{"compound": "monoclinic ZrO2", "system": "complex formed by the O vacancy and a Ca-for-Zr substitution (V(O)–Ca(Zr)), charge -1, spin 1/2, on the O site with 3 Zr at a mean 2.09 Å, about C1 symmetry, nucleus: O with 2 Zr at 1.99 to 2.03 Å and 1 Ca at 2.29 Å, 3.68 Å from the atom with the most spin", "method": "HSE", "p-orbital spin population in the atom's PAW sphere [electrons]": 0.007}
{"compound": "ferroelectric orthorhombic HfO2", "system": "complex formed by H at an interstitial site and an Y-for-Hf substitution (H(i)–Y(Hf)), charge -1, spin 1/2, about C1 symmetry, nucleus: O with 2 Hf at 2.01 to 2.04 Å and 1 Y at 2.29 Å, 2.37 Å from the atom with the most spin", "method": "HSE", "remark": "this charge is never the stable one; the electron may be partly the host's own", "p-orbital spin population in the atom's PAW sphere [electrons]": 0.030}
{"compound": "α-Al2O3", "system": "complex formed by a Mg-for-Al substitution and a Cl-for-O substitution (Mg(Al)–Cl(O)), charge +1, spin 1/2, about C1 symmetry, nucleus: O with 4 Al at 1.89 to 2.08 Å, 2.37 Å from the atom with the most spin", "method": "HSE", "remark": "this charge is never the stable one", "p-orbital spin population in the atom's PAW sphere [electrons]": 0.217}
{"compound": "w-AlN", "system": "complex formed by a Li-for-Al substitution and a Ca-for-Al substitution (Li(Al)–Ca(Al)), charge -2, spin 1/2, about Cs symmetry, nucleus: N with 3 Al at 1.82 to 1.83 Å and 1 Li at 1.98 Å, 3.07 Å from the atom with the most spin, mean of 2 alike", "method": "HSE", "p-orbital spin population in the atom's PAW sphere [electrons]": 0.018}
{"compound": "wurtzite ZnO", "space_group": "P63mc", "system": "Ag on Zn's site next to N on O's site, charge +2, spin 1, about Cs symmetry, nucleus: O with 4 Zn at 1.90 to 2.01 Å, 2.86 Å from the atom with the most spin, mean of 2 alike", "method": "HSE", "p-orbital spin population in the atom's PAW sphere [electrons]": 0.015}
{"compound": "ordered Hf0.5Zr0.5O2", "space_group": "Pc, no. 7", "system": "complex formed by a N-for-O substitution and an Al-for-Hf substitution (N(O)–Al(Hf)), polar orthorhombic phase, Hf and Zr in alternate (001) planes, charge -1, spin 1/2, on the O site with 2 Hf and 1 Zr at a mean 2.11 Å, about C1 symmetry, nucleus: O with 1 Hf at 2.02 Å and 2 Zr at 2.02 to 2.12 Å, 2.9 Å from the atom with the most spin", "method": "HSE", "remark": "this charge is never the stable one", "p-orbital spin population in the atom's PAW sphere [electrons]": 0.012}